According to PBEsol, Sr3YZn4 (space group P4/mmm) has a lowest optical phonon frequency at Γ (imaginary shown as negative) of 47.13 cm-1.
According to r2SCAN+SOC, Ta substituting for Nb (site 2 of 2) in Zr3Nb2MoN6 (space group P3m1) (1 in 8) has a near-Fermi-level density of states (DOS, window half-width ≈ 0.4 eV) of 0.385 states/eV per atom.
At the MACE-MPA-0+D3(BJ) (machine-learned potential) level, CdCa2I6 (space group #162) shows a formation energy of -1.61 eV/atom.
According to PET-MAD-S 1.6 (machine-learned potential), MgRaSbH (space group #156) has a V/N of 28.0 Å³ per atom.
According to PBEsol, Cu substituting for Pt in ZrCoPt2 (space group P4/mmm) (1 in 16) has a near-Fermi-level density of states (DOS, window half-width ≈ 0.4 eV) of 0.621 states/eV per atom, a spin polarization near the Fermi level of -49.87 %, a net spin magnetisation per cell of 5.505 μB and a largest atomic spin magnetic moment of 0.765 μB.
At the LDA level, Ga11GeSe6S6 (space group P3) (middle pair) shows a theoretical largest eigenvalue gap in the neighborhood of the Fermi level of 0.785 eV and a theoretical energy of the lowest unoccupied state relative to the highest occupied state of 0.785 eV.
According to LDA, InHf5 (space group #189) (remark: doubtful: it includes the strain energy of another functional's geometry) has a formation energy of -0.04 eV/atom.
At the PBEsol level, the (11-20) surface of Au2SnBi (space group P-6m2) (6.7 Å film) shows a γ_surf of 0.66 J m⁻².